Relaxed structures from a DFT study of these cases:
- RuO4 adsorbed on a full inhibitor layer of 1-octanethiol (bound by OctSH → C8H17S* + ½ H2; 5.7 per nm²) on bare Ru(0001)
- the reaction RuO4 → RuO3* + O* at a full inhibitor layer of 1-octanethiol (bound by OctSH → C8H17S* + ½ H2; 5.7 per nm²) on bare Ru(0001)
- the reaction RuO4 → RuO4* (between the inhibitors) at a full inhibitor layer of 1-octanethiol (bound by OctSH → C8H17S* + ½ H2; 5.7 per nm²) on bare Ru(0001)
- the reaction [C8H17S]* + RuO4 → [C8H17S]ORuO3* at a full inhibitor layer of 1-octanethiol (bound by OctSH → C8H17S* + ½ H2; 5.7 per nm²) on bare Ru(0001)
- RuO4 adsorbed on a full inhibitor layer of 1-octanethiol (bound by OctSH → C8H17S* + ½ H2; 5.7 per nm²), less one molecule per cell, on bare Ru(0001)
- the reaction RuO4 → RuO3* + O* at a full inhibitor layer of 1-octanethiol (bound by OctSH → C8H17S* + ½ H2; 5.7 per nm²), less one molecule per cell, on bare Ru(0001)

They can include metastable forms and reference structures, such as a clean host or a free molecule. Learned potentials proposed many of the starting structures, and made any amorphous part.

A slab (C64H136O4Ru101S8), relaxed in r2SCAN+rVV10 with the first 50 atoms held:
313
Lattice="13.485 0 0 -6.7425 11.6784 0 0 0 32.5" pbc="T T F"
Ru 0 1.557 6
Ru 2.697 1.557 6
Ru 5.394 1.557 6
Ru 8.091 1.557 6
Ru 10.788 1.557 6
Ru -1.349 3.893 6
Ru 1.348 3.893 6
Ru 4.045 3.893 6
Ru 6.742 3.893 6
Ru 9.439 3.893 6
Ru -2.697 6.229 6
Ru 0 6.229 6
Ru 2.697 6.229 6
Ru 5.394 6.229 6
Ru 8.091 6.229 6
Ru -4.046 8.564 6
Ru -1.349 8.564 6
Ru 1.348 8.564 6
Ru 4.045 8.564 6
Ru 6.742 8.564 6
Ru -5.394 10.9 6
Ru -2.697 10.9 6
Ru 0 10.9 6
Ru 2.697 10.9 6
Ru 5.394 10.9 6
Ru 1.348 0.779 8.126
Ru 4.045 0.779 8.126
Ru 6.742 0.779 8.126
Ru 9.439 0.779 8.126
Ru 12.136 0.779 8.126
Ru 0 3.114 8.126
Ru 2.697 3.114 8.126
Ru 5.394 3.114 8.126
Ru 8.091 3.114 8.126
Ru 10.788 3.114 8.126
Ru -1.349 5.45 8.126
Ru 1.348 5.45 8.126
Ru 4.045 5.45 8.126
Ru 6.742 5.45 8.126
Ru 9.439 5.45 8.126
Ru -2.697 7.786 8.126
Ru 0 7.786 8.126
Ru 2.697 7.786 8.126
Ru 5.394 7.786 8.126
Ru 8.091 7.786 8.126
Ru -4.046 10.121 8.126
Ru -1.349 10.121 8.126
Ru 1.348 10.121 8.126
Ru 4.045 10.121 8.126
Ru 6.742 10.121 8.126
Ru 5.397 1.549 10.241
Ru 2.706 1.56 10.223
Ru 8.09 1.553 10.226
Ru 10.791 1.553 10.246
Ru 4.047 3.897 10.23
Ru 6.755 3.89 10.245
Ru 9.441 3.89 10.22
Ru -2.679 6.222 10.236
Ru 0.007 6.222 10.237
Ru 2.689 6.23 10.22
Ru 5.39 6.239 10.246
Ru 8.093 6.234 10.222
Ru 4.048 8.572 10.246
Ru -2.714 10.9 10.243
Ru -0.005 10.898 10.226
Ru 5.404 10.906 10.236
Ru -0.006 1.542 10.266
Ru -1.346 3.923 10.275
Ru 1.354 3.884 10.253
Ru -1.331 8.544 10.28
Ru 1.337 8.546 10.275
Ru -4.052 8.577 10.252
Ru 6.749 8.571 10.258
Ru -5.399 10.896 10.272
Ru 2.708 10.906 10.262
Ru 9.427 5.438 12.247
Ru 4.075 0.751 12.303
Ru 6.763 0.797 12.287
Ru 9.455 0.761 12.315
Ru 0.001 3.116 12.323
Ru 2.698 3.116 12.306
Ru 5.391 3.122 12.293
Ru 8.109 3.113 12.307
Ru 10.798 3.084 12.294
Ru 1.439 5.411 12.296
Ru 4.067 5.415 12.292
Ru 6.748 5.454 12.293
Ru 8.058 7.737 12.331
Ru -2.731 7.794 12.307
Ru 2.74 7.786 12.311
Ru 5.4 7.807 12.31
Ru -1.331 10.138 12.283
Ru 1.356 10.14 12.295
Ru 4.041 10.114 12.319
Ru 1.379 0.804 12.41
Ru 12.146 0.813 12.425
Ru -3.986 10.1 12.371
Ru -1.392 5.431 12.515
Ru 6.744 10.097 12.455
Ru 0.01 7.849 12.567
O 0.027 0 13.651
S 0.235 6.05 14.016
S 2.776 1.621 14.069
S 8.013 1.583 14.066
S 5.419 4.697 14.065
S -2.991 6.186 14.089
S 3.878 8.679 14.129
S 12.018 2.509 14.201
S -0.192 9.54 14.165
O 7.934 7.57 14.331
O -4.108 10.095 14.351
Ru 7.755 9.335 14.706
H 10.728 0.885 15.414
H 8.804 5.147 15.405
H 12.465 0.512 15.484
H -1.987 8.631 15.48
H 2.655 10.191 15.526
C 11.722 1.304 15.595
H 6.276 2.166 15.576
C 9.836 5.406 15.649
H 4.266 6.151 15.563
H -1.899 10.381 15.587
H 6.671 0.439 15.667
H 1.504 0.458 15.725
C 2.009 1.427 15.736
C 7.096 1.447 15.668
H 10.419 4.486 15.746
C 4.737 5.175 15.705
H 2.1 8.521 15.71
C 2.985 9.161 15.686
C -1.303 9.467 15.653
H 1.253 2.217 15.771
H -0.754 4.827 15.765
C -0.177 5.757 15.781
H 3.954 4.436 15.9
H -0.846 6.579 16.041
O 6.735 9.892 15.952
H 1.618 4.804 16.496
H 6.451 6.06 16.644
H 6.42 4.302 16.727
H 1.619 6.553 16.692
H 3.727 0.712 16.806
H 3.585 2.464 16.784
H 8.42 2.687 16.824
C 5.791 5.198 16.796
C 0.984 5.661 16.751
H 9.155 7.064 16.831
H 8.789 0.969 16.895
C 3.007 1.536 16.871
C 7.963 1.691 16.884
C 11.828 2.01 16.929
C -3.551 6.295 16.874
H -2.594 6.827 16.884
C 3.839 9.012 16.926
H 4.695 9.689 16.874
H -0.724 2.588 16.961
H 11.011 2.733 17.039
H 4.262 8.001 16.963
H -0.022 8.403 17.02
C -0.53 9.372 16.95
H 0.266 10.126 16.964
H 12.626 0.319 17.999
H 10.881 0.463 18.101
C 11.812 1.045 18.111
H 10.59 4.681 18.126
H -2.266 8.861 18.134
H -1.882 10.569 18.121
H 6.641 0.59 18.18
C 2.286 1.502 18.217
C 7.154 1.561 18.171
H 6.359 2.319 18.184
H -0.206 4.602 18.201
H 8.858 4.962 18.189
C 5.125 5.251 18.165
C 0.404 5.514 18.159
C 9.829 5.472 18.155
H 4.438 6.106 18.207
H 2.163 8.581 18.218
C 3.023 9.264 18.19
C -1.429 9.57 18.168
H 2.595 10.276 18.159
H 1.699 0.578 18.286
H 1.559 2.326 18.251
H 4.493 4.36 18.281
H -0.296 6.342 18.334
H 2.099 4.642 19.184
H 6.801 4.492 19.286
C 6.091 5.329 19.338
C 1.413 5.491 19.3
H 6.69 6.246 19.263
H 2.036 6.395 19.263
H 3.934 0.78 19.403
H 8.778 0.907 19.421
C 3.213 1.607 19.421
C 8.004 1.688 19.428
C 11.937 1.791 19.433
H -0.616 2.372 19.428
H 3.808 2.526 19.351
H 8.543 2.645 19.414
C -3.458 6.285 19.427
H -2.508 6.833 19.357
H 11.123 2.524 19.507
H 9.241 7.046 19.514
H 4.288 8.097 19.477
H -0.22 8.408 19.514
C 3.836 9.098 19.466
C -0.667 9.412 19.476
H 4.673 9.806 19.461
H 0.181 10.11 19.489
H 12.727 0.168 20.61
H -2.64 4.663 20.571
C 0.707 5.411 20.649
H 10.98 0.325 20.683
H 6.62 0.641 20.699
C 11.913 0.903 20.668
C 2.453 1.596 20.742
C 7.188 1.581 20.708
H 6.438 2.382 20.73
H 4.77 4.369 20.729
H 0.106 4.492 20.688
H 9.108 4.853 20.744
C 5.364 5.291 20.674
C 10.05 5.414 20.676
H 4.637 6.112 20.714
H -0.014 6.238 20.72
H 2.159 8.585 20.713
H -2.37 8.936 20.706
C 3.004 9.287 20.726
C -1.518 9.627 20.719
H 2.553 10.29 20.718
H -1.948 10.637 20.696
H 1.849 0.681 20.804
H 1.737 2.429 20.75
H 2.345 4.626 21.815
H 6.872 6.292 21.843
H 2.234 6.375 21.824
H -0.51 2.267 21.948
H 3.947 2.608 21.919
H 6.998 4.542 21.862
C 6.276 5.37 21.889
C 1.63 5.458 21.858
H -2.275 6.751 21.9
H 8.766 0.822 21.96
H 4.069 0.864 21.964
C 8.035 1.643 21.971
C 3.347 1.69 21.971
C 12.033 1.702 21.958
H 11.23 2.45 21.99
H 8.627 2.569 21.971
C -3.216 6.188 21.968
H 4.244 8.1 22.022
H -0.281 8.439 22.019
C 3.794 9.102 22.013
C -0.729 9.444 22.007
H 4.633 9.808 22.033
H 0.119 10.142 22.017
H 9.474 6.937 22.088
H -2.367 4.558 23.071
H 12.759 0.091 23.183
H 11.02 0.307 23.235
H 6.605 0.656 23.234
C 11.971 0.853 23.22
C 7.211 1.571 23.249
H 4.918 4.401 23.237
H 0.263 4.488 23.203
H 9.38 4.711 23.247
C 5.508 5.325 23.203
C 10.311 5.289 23.196
C 0.863 5.406 23.174
H 4.778 6.142 23.221
H 0.142 6.233 23.199
H 2.115 8.565 23.243
H 2.477 10.274 23.241
H -2.023 10.63 23.244
H 1.953 0.765 23.319
C 2.566 1.674 23.278
H 6.495 2.402 23.262
H 1.859 2.513 23.281
H -2.386 8.917 23.269
C 2.945 9.282 23.265
C -1.559 9.636 23.269
H 2.48 4.646 24.405
C 6.408 5.408 24.427
C 1.765 5.473 24.399
H 6.991 6.333 24.42
H 2.34 6.403 24.411
H 8.758 0.757 24.535
H 4.144 0.896 24.55
C 8.066 1.603 24.508
C 3.458 1.747 24.511
C 12.108 1.679 24.492
H -0.417 2.202 24.515
H 8.668 2.516 24.547
H 4.067 2.654 24.503
H 7.115 4.575 24.452
C -2.972 6.054 24.496
H -2.03 6.608 24.481
C -0.738 9.483 24.542
H 11.319 2.433 24.552
H 4.205 8.131 24.605
H -0.269 8.495 24.589
C 3.739 9.119 24.554
H 4.539 9.861 24.615
H 0.065 10.224 24.582
H -3.777 6.777 24.655
H 1.189 5.425 25.326
H 12.045 1.058 25.387
H 7.457 1.566 25.413
H 2.872 1.747 25.432
H -2.95 5.385 25.359
H 5.832 5.383 25.355
H 3.105 9.234 25.435
H -1.351 9.603 25.437
